Relaxed structures from a DFT study of Ge on Ga's site next to interstitial F in GaN (P63mc)

They can include metastable forms, forms that only their symmetry keeps from distorting, and reference structures, such as a clean host or a free molecule. Many lattices were held, and may come from another functional. Learned potentials proposed many of the starting structures, and made any amorphous part.

A supercell with the defect (1 F, 35 Ga, 1 Ge and 36 N atoms), relaxed in r2SCAN:
73
Lattice="-7.9599 2.7574 5.1846 7.9599 -2.7574 5.1846 4.7759 8.2721 5.1846" pbc="T T T"
N -0.001 1.832 1.95
Ga -1.588 0.912 2.602
Ga 1.573 0.893 2.582
N 6.376 -1.863 4.548
N 4.777 0.797 4.544
N 1.596 0.919 4.533
N -3.192 3.679 4.518
N -0.013 3.675 4.531
N -1.59 0.927 4.557
N 3.093 3.734 4.609
Ga -1.601 4.583 5.145
Ga 4.777 -0.995 5.212
Ga 0.007 1.844 5.178
Ga -3.176 1.861 5.176
Ga 3.177 1.856 5.172
Ga 6.376 1.854 5.177
Ga 1.542 4.622 5.22
Ga 4.778 4.585 5.183
Ga 3.189 7.33 5.187
N 0.01 1.826 7.131
N 3.19 1.836 7.124
N 6.368 1.835 7.128
N -4.788 4.517 7.091
N -1.587 4.515 7.092
N 4.776 4.592 7.142
N -0.002 7.347 7.14
N 3.181 7.349 7.139
N 6.364 7.335 7.13
N 4.778 -0.938 7.152
N -3.183 1.909 7.162
N 1.572 4.605 7.168
N 7.986 4.615 7.172
Ga -1.582 0.931 7.787
Ga 1.601 0.915 7.767
Ga 4.778 0.913 7.755
Ga 7.965 0.918 7.768
Ge -3.186 3.72 7.797
Ga 0.011 3.653 7.781
Ga 3.18 3.679 7.764
Ga 6.376 3.682 7.766
Ga 9.563 3.674 7.794
Ga 1.588 6.441 7.795
Ga 4.772 6.429 7.77
Ga 7.954 6.445 7.796
Ga -4.764 6.454 7.789
Ga -1.609 6.453 7.793
Ga -0.002 9.183 7.79
F -3.186 5.509 8.562
N 1.58 0.912 9.714
N -0.004 3.67 9.729
N 3.179 3.671 9.72
N 6.361 3.668 9.722
N 9.54 3.688 9.742
N 1.617 6.442 9.743
N 7.947 6.42 9.738
N 4.783 6.452 9.713
N -3.179 9.184 9.722
N 0.019 9.209 9.745
N -1.497 6.488 9.796
Ga 3.172 1.826 10.329
Ga 4.771 4.612 10.344
Ga -0.005 1.831 10.367
Ga 1.593 4.598 10.363
Ga 7.942 4.587 10.372
Ga 0.053 7.381 10.411
Ga 3.199 7.357 10.375
Ga 6.371 7.355 10.371
Ga -1.593 10.103 10.362
N 1.589 4.595 12.314
N 4.771 4.673 12.262
N 3.173 7.38 12.326
N 6.383 7.359 12.321
Ga 4.777 6.46 12.949

A supercell with the defect (1 F, 35 Ga, 1 Ge and 36 N atoms), relaxed in HSE06:
73
Lattice="-7.9599 2.7574 5.1846 7.9599 -2.7574 5.1846 4.7759 8.2721 5.1846" pbc="T T T"
N 0 1.832 1.951
Ga -1.589 0.912 2.6
Ga 1.574 0.893 2.581
N 6.376 -1.862 4.548
N 4.777 0.799 4.539
N 1.595 0.919 4.534
N -3.191 3.679 4.519
N -0.013 3.676 4.532
N -1.59 0.928 4.556
N 3.094 3.732 4.609
Ga -1.601 4.583 5.146
Ga 4.777 -0.991 5.209
Ga 0.006 1.843 5.178
Ga -3.177 1.861 5.175
Ga 3.176 1.855 5.172
Ga 6.377 1.854 5.177
Ga 1.544 4.621 5.218
Ga 4.777 4.586 5.183
Ga 3.188 7.332 5.186
N 0.01 1.826 7.132
N 3.19 1.836 7.125
N 6.368 1.835 7.128
N -4.784 4.514 7.093
N -1.59 4.513 7.094
N 4.775 4.593 7.143
N -0.002 7.347 7.141
N 3.181 7.349 7.14
N 6.363 7.335 7.131
N 4.778 -0.937 7.15
N -3.183 1.912 7.164
N 1.571 4.604 7.168
N 7.986 4.615 7.171
Ga -1.581 0.93 7.787
Ga 1.601 0.915 7.766
Ga 4.778 0.913 7.755
Ga 7.965 0.917 7.768
Ge -3.186 3.72 7.796
Ga 0.011 3.653 7.78
Ga 3.18 3.679 7.764
Ga 6.376 3.682 7.766
Ga 9.562 3.675 7.793
Ga 1.587 6.441 7.794
Ga 4.771 6.429 7.77
Ga 7.953 6.444 7.796
Ga -4.764 6.455 7.789
Ga -1.609 6.454 7.792
Ga -0.001 9.183 7.789
F -3.185 5.509 8.561
N 1.581 0.912 9.716
N -0.004 3.67 9.73
N 3.179 3.671 9.721
N 6.361 3.668 9.723
N 9.54 3.687 9.742
N 1.616 6.442 9.743
N 7.948 6.42 9.739
N 4.782 6.452 9.714
N -3.18 9.185 9.723
N 0.019 9.209 9.745
N -1.499 6.488 9.797
Ga 3.173 1.826 10.33
Ga 4.771 4.612 10.345
Ga -0.004 1.831 10.367
Ga 1.594 4.597 10.362
Ga 7.943 4.587 10.371
Ga 0.05 7.38 10.409
Ga 3.198 7.358 10.373
Ga 6.37 7.355 10.371
Ga -1.593 10.103 10.362
N 1.59 4.594 12.315
N 4.771 4.674 12.263
N 3.173 7.38 12.326
N 6.382 7.359 12.322
Ga 4.777 6.46 12.948

A supercell with the defect (1 F, 35 Ga, 1 Ge and 36 N atoms), relaxed in PBEsol:
73
Lattice="-7.9599 2.7574 5.1846 7.9599 -2.7574 5.1846 4.7759 8.2721 5.1846" pbc="T T T"
N -0.001 1.833 1.95
Ga -1.588 0.911 2.602
Ga 1.573 0.894 2.582
N 6.377 -1.864 4.548
N 4.777 0.794 4.548
N 1.595 0.919 4.534
N -3.192 3.679 4.519
N -0.013 3.676 4.53
N -1.589 0.927 4.556
N 3.091 3.735 4.608
Ga -1.602 4.584 5.145
Ga 4.777 -0.997 5.213
Ga 0.006 1.843 5.178
Ga -3.176 1.86 5.174
Ga 3.177 1.856 5.172
Ga 6.375 1.854 5.177
Ga 1.54 4.622 5.221
Ga 4.778 4.585 5.182
Ga 3.189 7.33 5.187
N 0.01 1.825 7.131
N 3.19 1.837 7.124
N 6.367 1.836 7.128
N -4.791 4.521 7.09
N -1.585 4.519 7.091
N 4.776 4.593 7.141
N 0.001 7.349 7.138
N 3.182 7.349 7.139
N 6.364 7.335 7.13
N 4.779 -0.938 7.152
N -3.183 1.902 7.159
N 1.572 4.606 7.168
N 7.986 4.614 7.172
Ga -1.581 0.928 7.787
Ga 1.601 0.915 7.766
Ga 4.778 0.913 7.755
Ga 7.965 0.918 7.768
Ge -3.186 3.716 7.795
Ga 0.011 3.653 7.781
Ga 3.181 3.679 7.764
Ga 6.376 3.682 7.766
Ga 9.563 3.675 7.794
Ga 1.589 6.442 7.795
Ga 4.772 6.429 7.77
Ga 7.953 6.443 7.797
Ga -4.769 6.457 7.787
Ga -1.604 6.455 7.791
Ga -0.001 9.184 7.791
F -3.186 5.508 8.576
N 1.58 0.912 9.714
N -0.004 3.669 9.729
N 3.179 3.672 9.719
N 6.361 3.669 9.721
N 9.54 3.688 9.741
N 1.617 6.443 9.742
N 7.947 6.42 9.738
N 4.783 6.452 9.713
N -3.179 9.185 9.721
N 0.018 9.209 9.745
N -1.495 6.489 9.795
Ga 3.171 1.827 10.329
Ga 4.771 4.611 10.345
Ga -0.005 1.831 10.367
Ga 1.592 4.598 10.361
Ga 7.943 4.588 10.371
Ga 0.053 7.381 10.411
Ga 3.199 7.357 10.374
Ga 6.37 7.355 10.372
Ga -1.593 10.103 10.363
N 1.586 4.597 12.312
N 4.771 4.671 12.263
N 3.174 7.378 12.326
N 6.383 7.359 12.321
Ga 4.778 6.459 12.949

A supercell with the defect (1 F, 35 Ga, 1 Ge and 36 N atoms), relaxed in RPBE:
73
Lattice="-7.9599 2.7574 5.1846 7.9599 -2.7574 5.1846 4.7759 8.2721 5.1846" pbc="T T T"
N -0.001 1.833 1.95
Ga -1.586 0.911 2.603
Ga 1.573 0.894 2.582
N 6.378 -1.867 4.548
N 4.777 0.784 4.549
N 1.596 0.92 4.533
N -3.194 3.68 4.517
N -0.016 3.676 4.53
N -1.588 0.927 4.557
N 3.082 3.74 4.61
Ga -1.605 4.585 5.144
Ga 4.778 -1.004 5.216
Ga 0.008 1.845 5.178
Ga -3.175 1.861 5.174
Ga 3.179 1.857 5.169
Ga 6.373 1.854 5.175
Ga 1.533 4.625 5.224
Ga 4.778 4.582 5.179
Ga 3.191 7.327 5.187
N 0.01 1.825 7.13
N 3.19 1.837 7.122
N 6.366 1.836 7.126
N -4.788 4.521 7.091
N -1.588 4.518 7.092
N 4.775 4.592 7.14
N 3.183 7.349 7.138
N 6.365 7.335 7.129
N 0.004 7.35 7.136
N 4.78 -0.939 7.155
N -3.182 1.902 7.159
N 1.569 4.607 7.172
N 7.987 4.616 7.175
Ga -1.58 0.928 7.787
Ga 1.602 0.915 7.766
Ga 4.777 0.913 7.753
Ga 7.962 0.918 7.767
Ge -3.186 3.71 7.795
Ga 0.009 3.653 7.782
Ga 3.18 3.679 7.762
Ga 6.376 3.682 7.763
Ga 9.564 3.674 7.795
Ga 1.59 6.444 7.796
Ga 4.773 6.428 7.769
Ga 7.954 6.445 7.797
Ga -4.776 6.46 7.785
Ga -1.598 6.458 7.789
Ga -0.001 9.184 7.792
F -3.186 5.508 8.593
N 1.579 0.912 9.714
N -0.006 3.669 9.73
N 3.178 3.672 9.718
N 6.359 3.669 9.72
N 9.539 3.689 9.742
N 1.621 6.444 9.742
N 7.946 6.42 9.738
N 4.785 6.452 9.712
N -3.177 9.183 9.721
N 0.02 9.211 9.745
N -1.487 6.494 9.797
Ga 3.17 1.828 10.328
Ga 4.769 4.611 10.343
Ga -0.005 1.831 10.367
Ga 1.591 4.598 10.358
Ga 7.94 4.588 10.369
Ga 0.06 7.384 10.415
Ga 3.203 7.357 10.375
Ga 6.371 7.356 10.372
Ga -1.593 10.103 10.362
N 1.583 4.598 12.309
N 4.77 4.669 12.262
N 3.174 7.378 12.326
N 6.384 7.358 12.322
Ga 4.778 6.458 12.949
